At the DFT-LDA level, Cd4Zn2S3Se3 (P3m1) (remark: doubtful: it includes the strain energy of another functional's geometry) shows an enthalpy of formation of -0.61 eV/atom.
At the GGA-PBE level, orthorhombic TiGe2O6 (C222) (remark: without LO-TO splitting) shows a highest optical phonon frequency at Γ of 970 1/cm.